scalar-relativistic ωB97M-V gives an isolated pair of neutral V and Ru atoms (lowest electronic state found, relative to the separate atoms) (remark: not checked against measurements) an interatomic potential energy U(r) at r = 1.2 Å of 30.58 eV, an interatomic potential energy U(r) at r = 1.3 Å of 15.53 eV, an interatomic potential energy U(r) at r = 1.4 Å of 6.508 eV, an interatomic potential energy U(r) at r = 1.5 Å of 1.470 eV, an interatomic potential energy U(r) at r = 1.6 Å of -1.132 eV and an interatomic potential energy U(r) at r = 1.8 Å of -2.572 eV.